Calculated properties

- a-SiO2 (4.1 OH/nm²), surface Si atom (bonded to 3 O, and to S of the adsorbate; 1.7 Å below the adsorbate-free surface's top heavy atom) beside the adsorbed product of the step OH* + EtSH → SEt* + H2O, surface coverage 0.69 nm⁻²: r2SCAN+rVV10 (remark: one small patch, and a learned potential made the glass; the surface is metastable, as it has a lower form; the product may have lower forms) shortest bond length Si-O 1.61 Å, longest bond length Si-O 1.65 Å, bond length Si-S (to the adsorbate) 2.10 Å